| Compound | Case | Theory | Remark | Bader charge of interlayer F, averaged over atoms [e] | Nearest-neighbor F-Cu distance (shortest) [Å] | Nearest-neighbor F-W distance (shortest) [Å] |
|---|---|---|---|---|---|---|
| W(110)/Cu(111) (bcc/fcc) contact with an interlayer of 7 F atoms per nm² | listed from the bottom up, matched at 14:18 surface cells, strained by up to 1.3%, each crystal's close-packed rows turned from the last one's by 6° | DFT-r2SCAN | an idealized interface; a lower structure may exist | -0.71 | 1.98 | 1.91 |